Calculated properties

## an O vacancy with added 2 F near the interface of nitrided SiO2 on the polar faces of 4H-SiC, 0.6 Å into the amorphous SiO2 from interface 2, the C face, (000-1), of 4H-SiC against nitrided SiO2
r2SCAN results
remark: one site in one model; shallow levels aren't counted; its rebonding leaves an atom further out short of a bond; its depth differs with its charge
stable charge state at the CBM of 4H-SiC: -2 e